Calculated properties

Task: estimate the LC-ωPBE-D3(BJ)/SMD//B3LYP-D4 result for the reaction of HF with Zr(OH)3–OZr(OH)3 (model compound for ZrO2) that cleaves the Zr–O linkage in aqueous solution (no additional explicit waters, 1 M etchant, path with the incoming group binding the metal first) (remark: this method missed its lab check; the change with temperature is unreliable; the metal has fewer neighbors than in many solids, so may react far more easily than its film; the metal may hold too few waters; ωB97M-V's barriers on metals are below measured ones; forms with a further bridge, which can be much lower, were left out).
Answer: log10(k_Eyring/s⁻¹) per bond at 80 °C with 1 mol/L etchant 3.8

Task: estimate the ωB97X-D3(BJ) result for the gas-phase protolysis Hf(NH2)2Cl2 + NH3 → Hf(NH2)3Cl + HCl.
Answer: new Hf–N bond length in the first product 2.03 Å, Mayer bond order of the first product's new hafnium–nitrogen bond 1.14, Hf Hirshfeld charge (first product) 0.75 e, H-Cl distance (new bond, second product) 1.28 Å and MBO of the newly formed H–Cl bond in product 2 0.99

Task: estimate the rev-vdW-DF2 result for H2* → 2 H* on Al/Ni-terminated NiAl(110) with 7.5 I atoms per nm² preadsorbed (periodic surface cell of 0.94 square nanometres) (remark: this method missed its lab check on clean surfaces' barriers; getting through the layer probably has a higher barrier).
Answer: forward barrier Ea,fwd, referenced to the adsorbed reactant 0.58 eV, activation energy of the reverse reaction from the separately adsorbed products 0.52 eV, transition-state energy referenced to the vapor-phase reactant 0.52 eV and ΔΔE_TS (covered − clean, each vs. gas phase) 0.35 eV

Task: estimate the harmonic transition-state theory on optB88-vdW//rev-vdW-DF2 result for SiI3N(CH3)2* scission to SiI2N(CH3)2* + I* on Si-terminated ZrSi2 (021) (axis convention c < a < b) (remark: the same calculation in rev-vdW-DF2 missed its lab check on barriers).
Answer: log₁₀ of the forward rate constant kf (s⁻¹) at 200 °C 12.3, log₁₀ of the forward rate constant kf (s⁻¹) at 300 °C 12.3, log₁₀ of the forward rate constant kf (s⁻¹) at 400 °C 12.3, log10 of the site-normalized backward rate constant in s⁻¹ at unit coverages, 300 °C -1.0 and log10 γ at 300 °C, γ = reaction probability per gas-surface collision 0.0